Calculated properties

r2SCAN run on Ru [P63/mmc], Cu-F pair (Cu on Ru's site and F off-centre on a vacant Ru site), 96-site supercell, 3.57 Å apart, on lattice sites 4.27 Å apart, sharing 3 host neighbours, F beside 3 Ru finished: excess relaxation volume of the pair over the two separated defects combined = -0.2 Å³, greatest distance moved by a host atom = 0.05 Å, Bader charge on Cu = 0.06 e, shortest copper-ruthenium distance = 2.64 Å, displacement of Cu from the ideal lattice site = 0.00 Å, Bader charge on F = -0.67 e